| Compound | System | Functional | Remark | Result |
|---|---|---|---|---|
| adsorbate-free Re(0001) surface | ordered monolayer of the amine C8H19N (R-NH2 → RNH2*, R = octyl), 4.36 molecules per nm², 2 per cell | r2SCAN+rVV10 on rev-vdW-DF2 geometries | this kind of calculation missed its lab check; such changes were mostly too negative | coating-induced work function change -2.99 eV |
| bare CoSi2(111), ending in a Si-Co-Si trilayer | ordered monolayer of the thiol C4H10S (R-SH → RS* + ½ H2, R = butyl), 4.1 molecules per nm², 2 per cell | rev-vdW-DF2 | this kind of calculation missed its lab check; such changes were mostly too negative | coating-induced work function change -1.82 eV |
| uncoated rutile-phase TiO<sub>2</sub>(110) | ordered monolayer of the sulfonic acid C12H26O3S (R-SO3H → RSO3* + H*, R = dodecyl, H* on a surface anion), 2.61 molecules per nm², 1 per cell | optB88-vdW on rev-vdW-DF2 geometries | this kind of calculation missed its lab check; sensitive to the slab's thickness; such changes were mostly too negative | ΔΦ (vacuum level shift, no band bending) -0.69 eV |
| adsorbate-free Mo(110) surface | ordered monolayer of the carboxylic acid C8H8O2 (R-COOH → RCOO* + ½ H2, R = benzyl), 4.09 molecules per nm², 2 per cell | rev-vdW-DF2 | this kind of calculation missed its lab check; such changes were mostly too negative; a carboxylate has bent over, and binds through its carbon too | coating-induced work function change -0.71 eV |
| bare (-111)-oriented monoclinic HfO<sub>2</sub> surface | ordered monolayer of the phosphonic acid C7H9O3P (R-PO(OH)2 → RPO3H* + H*, R = benzyl, H* on a surface anion), 2.29 molecules per nm², 1 per cell | optB88-vdW on rev-vdW-DF2 geometries | this kind of calculation missed its lab check; such changes were mostly too negative; protons moved, so the layer isn't quite the equation's product | ΔΦ (vacuum level shift, no band bending) -0.92 eV |
| bare Rh(111) | ordered monolayer of the carboxylic acid C9H18O2 (R-COOH → RCOO* + ½ H2, R = octyl), 5.36 molecules per nm², 1 per cell | BEEF-vdW on rev-vdW-DF2 geometries | this kind of calculation missed its lab check; such changes were mostly too negative | coating-induced work function change -1.56 eV |
| pristine (0001) surface of hexagonal La<sub>2</sub>O<sub>3</sub> | ordered monolayer of the alcohol C4H10O (R-OH → RO* + H*, R = butyl, H* on a surface anion), 3.74 molecules per nm², 2 per cell | r2SCAN+rVV10 on rev-vdW-DF2 geometries | this kind of calculation missed its lab check; such changes were mostly too negative; includes a rearrangement of the surface | ΔΦ (vacuum level shift, no band bending) -1.21 eV |
| bare RuO2(110) | ordered monolayer of the phosphonic acid C8H19O3P (R-PO(OH)2 → RPO3H* + H*, R = octyl, H* on a surface anion), 5.1 molecules per nm², 2 per cell | optB88-vdW on rev-vdW-DF2 geometries | this kind of calculation missed its lab check; r2SCAN+rVV10's magnetism here may be an artefact; such changes were mostly too negative; noisy by about 0.05 eV; not every molecule is bonded to the surface; protons moved, so the layer isn't quite the equation's product; without spin, though the layer may be magnetic | coating-induced work function change -0.68 eV |
| bare rutile SnO2(110) | ordered monolayer of the carboxylic acid C13H10O2 (R-COOH → RCOO* + H*, R = biphenyl-4-yl, H* on a surface anion), 2.33 molecules per nm², 1 per cell | optB88-vdW on rev-vdW-DF2 geometries | this kind of calculation missed its lab check; sensitive to the slab's thickness; such changes were mostly too negative | ΔΦ (vacuum level shift, no band bending) -1.99 eV |
| hydroxylated wurtzite ZnO(0001), with 5.6 bridging OH per nm² | ordered monolayer of the aminosilane C22H49NSi (O-H* + R-SiMe2(NMe2) → O-SiMe2R* + HNMe2, R = octadecyl), 2.77 molecules per nm², 1 per cell | BEEF-vdW on rev-vdW-DF2 geometries | this kind of calculation missed its lab check; the polar slab has an unscreened field; such changes were mostly too negative | ΔΦ (vacuum level shift, no band bending) 0.78 eV |
| adsorbate-free Co(0001) surface | ordered monolayer of the phosphonic acid C12H24F3O3P (R-PO(OH)2 → RPO3H* + ½ H2, R = 12,12,12-trifluorododecyl), 4.76 molecules per nm², 1 per cell | optB88-vdW on rev-vdW-DF2 geometries | this kind of calculation missed its lab check; such changes were mostly too negative; noisy by about 0.05 eV | coating-induced work function change -0.41 eV |
| uncoated GaN(10-10) substrate | ordered monolayer of the carboxylic acid C12H22O2 (R-COOH → RCOO* + H*, R = undec-10-enyl, H* on a surface anion), 4.06 molecules per nm², 2 per cell | optB88-vdW on rev-vdW-DF2 geometries | this kind of calculation missed its lab check; such changes were mostly too negative | ΔΦ (vacuum level shift, no band bending) -0.70 eV |
| uncoated rutile-phase GeO<sub>2</sub>(110) | ordered monolayer of the alcohol C18H38O (R-OH → RO* + H*, R = octadecyl, H* on a surface anion), 3.74 molecules per nm², 2 per cell | BEEF-vdW on rev-vdW-DF2 geometries | this kind of calculation missed its lab check; sensitive to the slab's thickness; such changes were mostly too negative; protons moved, so the layer isn't quite the equation's product | ΔΦ (vacuum level shift, no band bending) -2.25 eV |
| adsorbate-free Ti(0001) surface | ordered monolayer of the carboxylic acid C11H5F17O2 (R-COOH → RCOO* + ½ H2, R = 1H,1H,2H,2H-perfluorodecyl), 3.37 molecules per nm², 1 per cell | BEEF-vdW on rev-vdW-DF2 geometries | this kind of calculation missed its lab check; r2SCAN+rVV10's magnetism here may be an artefact; such changes were mostly too negative; a carboxylate has bent over, and binds through its carbon too; without spin, though the layer may be magnetic | coating-induced work function change 0.44 eV |
| theta-TaN(0001) terminated by Ta | ordered monolayer of the amine C10H6F17N (R-NH2 → RNH2*, R = 1H,1H,2H,2H-perfluorodecyl), 3.84 molecules per nm², 2 per cell | BEEF-vdW on rev-vdW-DF2 geometries | this kind of calculation missed its lab check; such changes were mostly too negative | coating-induced work function change -0.96 eV |
| uncoated TiN(100) substrate | ordered monolayer of the alcohol C10H5F17O (R-OH → RO* + ½ H2, R = 1H,1H,2H,2H-perfluorodecyl), 3.74 molecules per nm², 2 per cell | optB88-vdW on rev-vdW-DF2 geometries | this kind of calculation missed its lab check; such changes were mostly too negative; noisy by about 0.05 eV | coating-induced work function change 1.96 eV |
| adsorbate-free Pt(111) surface | ordered monolayer of the phosphonic acid C11H26NO3P (R-PO(OH)2 → RPO3H* + ½ H2, R = 11-aminoundecyl), 5 molecules per nm², 1 per cell | rev-vdW-DF2 | this kind of calculation missed its lab check; such changes were mostly too negative; includes a rearrangement of the surface | coating-induced work function change -3.25 eV |
| adsorbate-free Pd(111) surface | ordered monolayer of the carboxylic acid C7H6O2 (R-COOH → RCOO* + ½ H2, R = phenyl), 4.36 molecules per nm², 2 per cell | BEEF-vdW on rev-vdW-DF2 geometries | this kind of calculation missed its lab check; r2SCAN+rVV10's magnetism here may be an artefact; such changes were mostly too negative | coating-induced work function change -1.37 eV |
| adsorbate-free Cu(100) surface | ordered monolayer of the phosphonic acid C6H6F9O3P (R-PO(OH)2 → RPO3H* + ½ H2, R = 1H,1H,2H,2H-perfluorohexyl), 3.16 molecules per nm², 1 per cell | rev-vdW-DF2 | this kind of calculation missed its lab check; such changes were mostly too negative | coating-induced work function change -0.38 eV |
| clean α-Al<sub>2</sub>O<sub>3</sub>(0001) surface | ordered monolayer of the carboxylic acid C12H25NO2 (R-COOH → RCOO* + H*, R = 11-aminoundecyl, H* on a surface anion), 2.56 molecules per nm², 1 per cell | BEEF-vdW on rev-vdW-DF2 geometries | this kind of calculation missed its lab check; such changes were mostly too negative | ΔΦ (vacuum level shift, no band bending) -0.80 eV |
| adsorbate-free Ni(111) surface | ordered monolayer of the alkyne C12H5F17 (R-C≡CH → RCC* + ½ H2, R = 1H,1H,2H,2H-perfluorodecyl), 2.75 molecules per nm², 1 per cell | BEEF-vdW on rev-vdW-DF2 geometries | this kind of calculation missed its lab check; such changes were mostly too negative | coating-induced work function change 0.31 eV |
| bare monoclinic ZrO2(001) | ordered monolayer of the carboxylic acid C19H38O2 (R-COOH → RCOO* + H*, R = octadecyl, H* on a surface anion), 3.73 molecules per nm², 1 per cell | rev-vdW-DF2 | this kind of calculation missed its lab check; such changes were mostly too negative; the surface may rebuild to a lower form; includes a rearrangement of the surface | ΔΦ (vacuum level shift, no band bending) -1.53 eV |
| bare RuAl(110) | ordered monolayer of the alkyne C20H38 (R-C≡CH → RCC* + ½ H2, R = octadecyl), 3.19 molecules per nm², 2 per cell | BEEF-vdW on rev-vdW-DF2 geometries | this kind of calculation missed its lab check; r2SCAN+rVV10's magnetism here may be an artefact; such changes were mostly too negative | coating-induced work function change -1.03 eV |
| bare tetragonal SrTiO3(001), SrO-ended | ordered monolayer of the carboxylic acid C13H26O2 (R-COOH → RCOO* + H*, R = dodecyl, H* on a surface anion), 4.95 molecules per nm², 3 per cell | rev-vdW-DF2 | this kind of calculation missed its lab check; such changes were mostly too negative; includes a rearrangement of the surface | ΔΦ (vacuum level shift, no band bending) 1.98 eV |